Simulation summary

When gaseous TaCl4(NMe2)⁺ (doublet, cation of: tetrachloro(dimethylamido)tantalum) is calculated with ωB97X-D3(BJ), the most positive spin population of an individual chlorine atom from Hirshfeld analysis is 0.06 and the Hirshfeld α − β electron population of the N(CH₃)₂ fragment is 0.90.

We ran r2SCAN+rVV10 on SiCl4 adsorbed on GaN(10-10), with one NH2 on each top Ga and one H on each top N (coverage 1.01 per nm², intact) (remark: at best metastable, as a reacted form is lower in r2SCAN+rVV10) and found that its substrate deformation energy E_def,sub is 1.34 eV, its distortion energy of the adsorbate, E_dist,ads is 3.16 eV, its adsorbate-surface interaction energy E_int at the adsorbed geometry is -5.70 eV, its ΔE_c,nl on adsorption (nonlocal dispersion term) is -0.49 eV, its adsorption ΔZPE is 0.02 eV and its largest harmonic wavenumber of the adsorbed species is 480 cm⁻¹.

We ran HSE06 on r2SCAN geometries on an O atom (bonded to 2 In and 1 Ga at 1.85 to 2.26 Å) in amorphous In-Ga oxide (In:Ga = 3:1) (defect-free, quenched sample 3) (remark: such values missed their lab check; a learned potential made the glass) and found that its ¹⁷O quadrupole coupling constant (C_Q) is -3.10 MHz.

We ran rev-vdW-DF2//r2SCAN+rVV10 on SbEt3 adsorbed on α-cristobalite SiO2(101) with 4.9 single silanols per nm² (molecular adsorption, coverage 0.61 nm⁻²) (remark: the same calculation in r2SCAN+rVV10 missed its lab check) and found that its binding energy to the surface (negative if bound) is -0.59 eV.

When HBr_ads on molybdenum (110) is calculated with rev-vdW-DF2 (remark: this method missed its lab check), the ΔE_ads (negative for stable adsorption) is -0.52 eV.

We ran r2SCAN meta-GGA on a Zn atom (bonded to 4 O; 2.72 Å from the defect) at an O vacancy holding two H (charge 0; as two H on metals; the missing O was bonded to 3 In; nearest metals In at 2.1 Å, In at 2.1 Å, In at 2.1 Å, Ga at 3.2 Å and Zn at 3.7 Å) in amorphous In-Ga-Zn-O (In:Ga:Zn = 1:2:1) (remark: such values missed their lab check; a learned potential made the glass) and found that its ⁶⁷Zn quadrupolar coupling constant C_Q is -24.3 MHz and its η (EFG) is 0.51.

We ran r2SCAN ΔSCF on HSE06 geometries on an O atom (bonded to 1 H at 0.98 Å, 1 Al at 1.84 Å and 1 Ga at 1.88 Å; bonded to the added H; 0.2 Å into the amorphous InGa3Zn2O8 from the interface) at an O vacancy with added 2 H (charge +4; 0.7 Å into the amorphous InGa3Zn2O8 from the interface) in a stack of a-Al2O3 on a-InGa3Zn2O8 (remark: atoms' shifts narrowly missed their lab check; one small model of the interface; includes a wider rearrangement of the stack; the passivant doesn't stay bonded at the defect) and found that its E_B(O 1s, with defect) − E_B(O 1s, same atom without defect) is 2.69 eV.

We ran HSE06 on r2SCAN+rVV10 geometries on a freestanding (001)-oriented monoclinic Hf0.5Zr0.5O2 (P21/c) thin film with a thickness of 6 cation layers (cations ordered in alternating Hf and Zr planes, 1 H2O per surface, in-plane cell area 27 Å²) (remark: not checked against measurements) and found that its ΔE vs. bulk m-phase (P21/c) and free H2O at 0 K is 118.3 meV per cation and its E_rel of the parent crystal (reference: bulk monoclinic P21/c) is 0.1 meV per cation.

When interstitial C (charge -1; spin moment 1 μB; 3.1 Å into the 4H-SiC from the interface at the Si face (0001) of 4H-SiC; nearest its centre are C at 0.0 Å, C at 1.4 Å and Si at 1.8 Å) in a stack of SiO2 on 4H-SiC(0001) and (000-1) is calculated with PBEsol on HSE06 geometries (remark: atoms' shifts narrowly missed their lab check; one small model of the interface), the defect-induced initial-state C 1s binding-energy shift averaged over 2 atoms 3.1 Å from the defect center is -0.21 eV and the change in initial-state C 1s binding energy caused by the defect at one atom 3.3 Å from its centre is -0.42 eV.

We ran r2SCAN meta-GGA on interstitial hydrogen in amorphous indium tin oxide (In:Sn = 9:1) (H bound to a pair of In atoms at distances of 1.85 and 1.86 Å, q = -1, no O closer to H than the one at 2.48 Å) (remark: a learned potential made the glass; this method's wavenumbers just missed their lab check) and found that its wavenumber of the stiffest harmonic H mode is 1795 cm⁻¹ and its QTAIM charge of H is -0.47 e.

When a freestanding 0.57-nm-thick (110)-oriented thin film of CuAl2 (I4/mcm) ([001] transport at 300 K, 5-atomic-layer slab with two Al-terminated surfaces, each cleaved 1.35 Å above the underlying Al layer) is calculated with RPBE on rescaled r2SCAN geometries (remark: not checked against measurements), the ballistic conductance per unit width G/W is 6.64 G₀/nm, the Sharvin conductance per unit area is 0.893 ×10¹⁵ S/m², the area-normalized ballistic conductance relative to bulk is 0.791 and the CRTA conductivity divided by the bulk value at identical τ is 0.489.

We ran r2SCAN+rVV10 on the reaction Mo(CO)6 → Mo(CO)5* + CO* at a full inhibitor layer of iodoethane (bound by EtI → C2H4* + I* + ½ H2; 2.7 per nm²), less one molecule per cell, on bare W(110) (1.48 nm² cell) (remark: not checked against measurements; other bonds change too; the inhibitors move aside, over an unknown barrier; the reference layer relaxed to a lower form) and found that its final-state energy with products adsorbed, relative to reactants at infinite separation is -4.18 eV.

When an O atom (bonded to 1 Ga and 3 Zn at 1.80 to 2.11 Å) in amorphous Ga-Zn-O with Ga:Zn = 2:1 (defect-free, melt-quenched sample 2) is calculated with LAK on r2SCAN geometries (remark: such values missed their lab check; a learned potential made the glass), the ¹⁷O quadrupole coupling constant (C_Q) is -4.83 MHz.

When a V(Si) center in sinoite (Si2N2O) (net spin moment: 1 μB for charge -1, 0 μB for charge -2, metastable defect configuration for charge -2) is calculated with DD-r2SCAN (remark: one charge is never the lowest (negative U); from an extrapolated curve; such barriers missed their lab check, and real ones can be far lower), the classical barrier for hole capture at charge state -2 (configuration-coordinate diagram) is 1.25 eV.

We ran optB86b-vdW on r2SCAN geometries on Mo migration by the interstitial mechanism in Ti2N (P42/mnm) (remark: not checked against measurements; a lower, disordered structure isn't counted) and found that its diffusion barrier along [001] is 0.36 eV, its migration barrier in all three dimensions is 0.57 eV and its formation energy of the highest transition state for Mo migration, referenced to bulk Mo is 6.02 eV.

When a single adsorbed molybdenum atom on (111)-oriented iridium strained 1.5% in biaxial tension is calculated with r2SCAN+rVV10, the nearest-neighbour distance to Ir at the saddle point for the most facile hop is 2.27 Å, the adatom height at the transition state of the easiest hop, relative to the clean surface's outermost atom is 1.68 Å, the Bader charge in the transition state (TS) of the easiest hop is 0.82 e and the size of the adatom's Hirshfeld spin moment at the activated state of the easiest hop is 0.00 μB.

We ran HSE06 hybrid DFT on HfO2:(Lu,Ta) in the polar Pca2₁ phase, on 6.25% and 6.25% of cation sites respectively (zero external stress, random alloy modelled by one Hf28Lu2Ta2O64 SQS) and found that its direction-averaged clamped-strain static permittivity is 21.3, its static dielectric constant along the long a axis at fixed strain is 18.8, its static relative permittivity ε_r along the b axis at constant strain is 23.3 and its static k value along the polar c axis at fixed strain is 21.8.

When MeOH adsorbed on hydroxylated rutile SnO2(110), with 4.7 terminal OH and 4.7 bridging OH per nm² (molecular adsorption, coverage 0.78 nm⁻²) is calculated with HSE06-D3//r2SCAN+rVV10 (remark: not checked against measurements; depends on the slab's thickness), the binding energy to the surface (negative if bound) is -0.68 eV.

When the reaction SiF* + H* → HF* + Si* on Si-terminated TaSi2(10-12) is calculated with rev-vdW-DF2, the r(F···Si) of the scissile bond in the transition structure is 2.04 Å, the TS F···H distance (bond formation) is 1.06 Å, the TS imaginary mode frequency with a frozen slab (absolute value) is 244 cm⁻¹, the q_Bader(ads) at the TS is -0.24 e and the ZPE correction to the forward barrier is -0.04 eV.

When TiSi (Pnma) (stoichiometric composition) is calculated with r2SCAN + transition-state theory with r2SCAN vibrations (remark: this method missed its lab check on diffusion in compounds; leaves out a mechanism that could be faster; a lower path may exist), the E_a of the net-transport (non-tracer) diffusivity of Ti along a at 300 °C is 5.81 eV, the log₁₀(D_a / cm² s⁻¹) for net Ti transport at 100 °C (non-tracer) is -76.9, the log₁₀(D_a / cm² s⁻¹) for net Ti transport at 300 °C (non-tracer) is -49.5, the log₁₀(D_a / cm² s⁻¹) for net Ti transport at 400 °C (non-tracer) is -41.9, the D_0 of Ti along the a axis for net transport (not tracer diffusion) is 40 cm²/s and the activation volume ΔV* of the net-transport diffusion coefficient of Ti along a (not the tracer coefficient) is 1.50 atomic volumes.

When the C(Al)-V(O) complex in α-Al2O3 (R-3c) (charge +1, C1 symmetry, local vibrational mode: the 2nd highest of 2, mainly a stretch of O-C) is calculated with HSE06 at r2SCAN's lattice (remark: its lab check passed, but had no case like this), the harmonic vibrational frequency is 1123 cm⁻¹.

When the reaction Hf* + 4 F* + NH3(g) → Hf vacancy + HfF4(NH3)(g) at a top Hf atom (originally bonded to 6 F) on amorphous HfF4 (1.39 nm² cell) is calculated with HSE06-D3(BJ)//r2SCAN+rVV10 (remark: not checked against measurements; one site of one small amorphous model), the net reaction energy per atom removed is 1.66 eV.

We ran DD-PBE0 on the O-site N dopant in low-density a-InGaZnO4 (5.53 g/cc) (O site, original bond lengths 1.90 Å (Ga), 2.02 Å (Zn), 2.11 Å (In), 2.12 Å (Zn)) (remark: a learned potential made the glass; not checked against measurements, and a related check on crystals missed; one site in one model) and found that its ΔE_rxn of O vacancy filling (½N2 reference, charge 0 → -1, E_F = E_C, negative when favored) is -0.20 eV and its ΔE_rxn of O vacancy filling (½N2 reference, charge +2 → -1, E_F = E_C, negative when favored) is -0.93 eV.

When the gas-phase reaction RhCp(CO)(PH3) → RhCp(CO) + PH3 is calculated with CCSD(T)//PBE0-D3(BJ) (remark: not checked against measurements; a ground state's spin is unsure), the BDE_298 is 204.3 kJ/mol.